Simulation summary

Crystal & Space group & Functional & Result \\
\hline
Pd$_3$NiTiZr$_2$As$_4$ & Pm & r²SCAN & average net Bader charge per Zr atom 1.69 e; average net Bader charge per Ti atom 1.46 e; average net Bader charge per Ni atom -0.12 e; average net Bader charge per Pd atom -0.50 e; average net Bader charge per As atom -0.80 e \\
PdNiV & Imm2 & r²SCAN & average net Bader charge per V atom 1.12 e; average net Bader charge per Ni atom -0.38 e; average net Bader charge per Pd atom -0.74 e \\
InPd$_{12}$Y$_3$ & P4/mmm & r²SCAN & average net Bader charge per Y atom 1.73 e; average net Bader charge per Pd atom -0.50 e; average net Bader charge per In atom 0.84 e \\
USm$_2$K$_2$Se$_6$ & C2/m & r2SCAN+rVV10 & average net Bader charge per K atom 0.82 e; average net Bader charge per Sm atom 1.87 e; average net Bader charge per U atom 2.01 e; average net Bader charge per Se atom -1.23 e \\
Bi$_2$Co$_2$Y$_7$ & Imm2 & r²SCAN & average net Bader charge per Y atom 1.27 e; average net Bader charge per Co atom -2.70 e; average net Bader charge per Bi atom -1.76 e \\
Cd$_2$Ba$_2$O$_2$SeS & P3m1 & r2SCAN+rVV10 & average net Bader charge per Ba atom 1.51 e; average net Bader charge per Cd atom 0.90 e; average net Bader charge per O atom -1.36 e; average net Bader charge per Se atom -1.01 e; average net Bader charge per S atom -1.10 e \\
Ga$_5$Ru$_3$Mg$_2$ & C2/c & r²SCAN & average net Bader charge per Mg atom 1.58 e; average net Bader charge per Ru atom -1.10 e; average net Bader charge per Ga atom 0.03 e \\
Zn$_3$PtNi$_2$Hf$_3$ & P-62m & r²SCAN & average net Bader charge per Hf atom 1.63 e; average net Bader charge per Ni atom -1.40 e; average net Bader charge per Pt atom -1.48 e; average net Bader charge per Zn atom -0.20 e \\
NiPb$_{3}$Tm$_{5}$ & P6$_{3}$/mcm & r²SCAN & average net Bader charge per Tm atom 1.44 e; average net Bader charge per Ni atom -1.61 e; average net Bader charge per Pb atom -1.86 e \\
CoGa$_{2}$Na$_{2}$O$_{6}$ & C2/m & r2SCAN+U & average net Bader charge per Na atom 0.88 e; average net Bader charge per Co atom 1.67 e; average net Bader charge per Ga atom 1.96 e; average net Bader charge per O atom -1.22 e \\
CsK2IBr4 & C2/c & r2SCAN+rVV10 & average net Bader charge per Cs atom 0.85 e; average net Bader charge per K atom 0.85 e; average net Bader charge per I atom 0.19 e; average net Bader charge per Br atom -0.68 e \\
PbCoSe$_2$O$_8$ & C2/m & r2SCAN+U & average net Bader charge per Pb atom 1.58 e; average net Bader charge per Co atom 1.52 e; average net Bader charge per Se atom 2.97 e; average net Bader charge per O atom -1.13 e \\
RbBi4S6 & Cmcm & r2SCAN+rVV10 & average net Bader charge per Rb atom 0.82 e; average net Bader charge per Bi atom 1.24 e; average net Bader charge per S atom -0.96 e \\
Au$_3$LaCa & Cmcm & r²SCAN & average net Bader charge per Ca atom 1.39 e; average net Bader charge per La atom 1.68 e; average net Bader charge per Au atom -1.02 e \\
ZnCoSc$_2$ & Fm-3m & r²SCAN & average net Bader charge per Sc atom 1.44 e; average net Bader charge per Co atom -1.54 e; average net Bader charge per Zn atom -1.33 e \\
Pt$_3$RhBa$_2$As$_4$ & P-4m2 & r²SCAN & average net Bader charge per Ba atom 1.31 e; average net Bader charge per Rh atom -0.26 e; average net Bader charge per Pt atom -0.66 e; average net Bader charge per As atom -0.10 e \\
C20H24F6N6O2Si & P-1 & r2SCAN+rVV10 & average net Bader charge per N atom -1.35 e; average net Bader charge per H atom 0.27 e; average net Bader charge per Si atom 3.41 e; average net Bader charge per C atom 0.30 e; average net Bader charge per O atom -1.22 e; average net Bader charge per F atom -0.87 e \\
CeP$_2$ & P2$_1$/c & r²SCAN & average net Bader charge per Ce atom 1.63 e; average net Bader charge per P atom -0.81 e \\
Ag$_2$La$_4$C & C2/m & r²SCAN & average net Bader charge per La atom 1.14 e; average net Bader charge per Ag atom -1.27 e; average net Bader charge per C atom -2.01 e \\
Ag$_2$GeO$_4$ & Fddd & r²SCAN & average net Bader charge per Ag atom 1.03 e; average net Bader charge per Ge atom 2.40 e; average net Bader charge per O atom -1.11 e \\
CsAg(NO3)2 & C2/m & r²SCAN & average net Bader charge per Cs atom 0.93 e; average net Bader charge per Ag atom 0.74 e; average net Bader charge per N atom 0.89 e; average net Bader charge per O atom -0.57 e \\
La3Pd2Ag9 & Immm & r²SCAN & average net Bader charge per La atom 1.57 e; average net Bader charge per Pd atom -0.54 e; average net Bader charge per Ag atom -0.40 e \\
Cd$_4$Se$_3$S & Pmn2$_1$ & r2SCAN+rVV10 & average net Bader charge per Cd atom 0.85 e; average net Bader charge per Se atom -0.82 e; average net Bader charge per S atom -0.93 e \\
CaLa6Mg2 & C2/m & r²SCAN & average net Bader charge per Ca atom 1.15 e; average net Bader charge per La atom 0.12 e; average net Bader charge per Mg atom -0.92 e \\
InBaTe$_2$ & P2$_1$/c & r2SCAN+rVV10 & average net Bader charge per Ba atom 1.42 e; average net Bader charge per In atom 0.61 e; average net Bader charge per Te atom -1.01 e \\
AuCaSr$_2$ & Pnma & r²SCAN & average net Bader charge per Sr atom 1.08 e; average net Bader charge per Ca atom 0.57 e; average net Bader charge per Au atom -2.73 e \\
Ag4InP10 & R3m & r²SCAN & average net Bader charge per Ag atom 0.13 e; average net Bader charge per In atom 0.79 e; average net Bader charge per P atom -0.13 e \\
NiAs-type CoSe & P6$_3$/mmc & r²SCAN & average net Bader charge per Co atom 0.59 e; average net Bader charge per Se atom -0.59 e \\
LaIrZnGe2 & I-4m2 & r²SCAN & average net Bader charge per La atom 1.52 e; average net Bader charge per Ir atom -1.10 e; average net Bader charge per Zn atom 0.33 e; average net Bader charge per Ge atom -0.37 e \\
quartz-type BPO4 & P3121 & r²SCAN & average net Bader charge per B atom 2.48 e; average net Bader charge per P atom 3.95 e; average net Bader charge per O atom -1.61 e \\
Cr$_6$W$_5$Ti & Immm & r²SCAN & average net Bader charge per Ti atom 1.23 e; average net Bader charge per W atom -0.39 e; average net Bader charge per Cr atom 0.12 e \\
SnInMg$_2$Ba & P4/nmm & r²SCAN & average net Bader charge per Ba atom 1.22 e; average net Bader charge per Mg atom 1.39 e; average net Bader charge per In atom -1.35 e; average net Bader charge per Sn atom -2.64 e \\